{"formula": "amorphous MoO3 with 4.1 OH per nm² (a model of molybdenum's native oxide) versus amorphous SiO2 with 4.1 OH per nm²", "case": "initial uptake of HfCl4 after the inhibitor 3-hexyne (100 Pa; a full layer wherever it stays), precursor at 10 Pa", "xc": "transition-state theory on HSE06-D3(BJ)//r2SCAN+rVV10 (no better than guessing on published processes)", "remark": "r2SCAN+rVV10 missed its lab check on sticking probabilities; first steps on ideal surfaces, not a film's selectivity; one patch of a glass that a learned potential made; the slab has a lower form; this approach missed its lab check on selectivity; uptake on oxidised Mo is rough", "log₁₀ of the uptake selectivity ratio, oxidized Mo over SiO2, at 150 °C": -0.2, "log₁₀ of the uptake selectivity ratio, oxidized Mo over SiO2, at 250 °C": -0.4, "log₁₀ of the uptake selectivity ratio, oxidized Mo over SiO2, at 350 °C": -0.7}